DFT results

Nb2Mn3Si in R-3m, rhombohedral; r²SCAN+rVV10; N(E) within ~0.2 eV of EF: 0.805 states/eV per atom; spin polarization near EF: 4.53 %; maximum local spin moment: 1.853 μ_B
WNbCN in Pmma, orthorhombic, on the lattice of TaNbCN; HSE06; N(E) within ~0.2 eV of EF: 0.172 states/eV per atom
ZrMoPt4 in Pmmm, orthorhombic; r²SCAN; N(E) within ~0.2 eV of EF: 0.579 states/eV per atom
TiVGe in P4/nmm; r²SCAN+SOC; N(E) within ~0.2 eV of EF: 0.527 states/eV per atom
Sr2ZnCd3Ge2Si2 in C2; r²SCAN+SOC; N(E) within ~0.2 eV of EF: 0.207 states/eV per atom
NbPt in Pmma, orthorhombic, +1.6% uniaxial strain along [001], other dimensions held; r²SCAN; N(E) within ~0.2 eV of EF: 0.847 states/eV per atom; avg. Fermi velocity vF: 4.106 10⁵ m/s; E_strain: 5.033 meV/atom; uniaxial normal stress (compression negative): 6.081 GPa
HfRu2Sn in Fm-3m, cubic, on the lattice of TiRu2Sn; WC; N(E) within ~0.2 eV of EF: 0.101 states/eV per atom
Cs2NaCaF6 in Fm-3m, cubic, at 6 GPa; HSE12s; N(E) within ~0.2 eV of EF: 1.478 states/eV per atom